Q: What does PBE0-D3(BJ) give for gaseous CrO2Cl2?
A: The d(Cr-O), centre to ligand is 1.536 angstrom, the d(Cr-Cl), centre to ligand is 2.102 angstrom, the IAO charge on the central Cr is 1.30 e and the q(Cr) of the central atom from Bader analysis is 2.01 e.

Task: estimate the HISS result for an O dopant on a N site (ON) in β-silicon nitride (on the N site with 3 Si neighbours at a mean 1.73 Å, net spin 0 μB at charge +1 and 1 μB at charge 0) (remark: one charge is never the lowest (negative U); one vibration describes it poorly; such barriers missed their lab check, and real ones can be far lower).
Answer: classical thermal barrier for hole capture from the 1D configuration-coordinate model, starting charge state 0 1.14 eV

Task: estimate the rev-vdW-DF2 result for the decomposition of MoN(CO)3* to Mo(CO)3* + N* on the Mo/N-terminated (001) surface of β-Mo2N.
Answer: transition-state Mo–N bond length for the bond being broken 2.70 angstrom, transition-state imaginary-mode wavenumber with immobile slab atoms, sign dropped 88 cm^-1, Bader charge on the adsorbate in the transition state (net) -2.25 e and zero-point energy contribution to the forward activation barrier 0.00 eV

Q: What does ωB97M-V/SMD//B3LYP-D4 with no outer waters give for the aqueous conversion of [ZnF3(H2O)2]⁻ (trigonal bipyramidal, singlet) to [ZnF3(H2O)]⁻ (tetrahedral, singlet) (balanced by liquid water) (remark: not checked against measurements)?
A: The standard free energy change ΔG° at 25 °C is -10.2 kJ mol⁻¹.